{"formula": "4H-silicon carbide", "case": "B–F defect pair (B_{Si}–F_{i}), 4H polytype, charge -1, spin 1/2, on the quasi-cubic site of Si, about C1 symmetry, nucleus: C with 4 Si at 1.88 to 1.91 Å, 3.31 Å from the atom with the most spin", "xc": "DD-PBE0 on HSE06 geometries", "remark": "this charge is never the stable one", "isotropic ¹³C hyperfine coupling constant [MHz]": 23.9, "dipolar ¹³C hyperfine coupling constant T (A∥ = a_iso + 2T) [MHz]": 2.68, "Voronoi spin population of the atom [electrons]": 0.026}
{"formula": "cubic diamond (carbon)", "case": "O–Sn defect pair (O_{C}–Sn_{C}), charge -1, spin 1/2, about C1 symmetry, nucleus: C with 4 C at 1.52 to 1.55 Å, 2.28 Å from the atom with the most spin", "xc": "PBEsol on HSE06 geometries", "isotropic ¹³C hyperfine coupling constant [MHz]": 48.6, "dipolar ¹³C hyperfine coupling constant T (A∥ = a_iso + 2T) [MHz]": 4.47, "Voronoi spin population of the atom [electrons]": 0.043}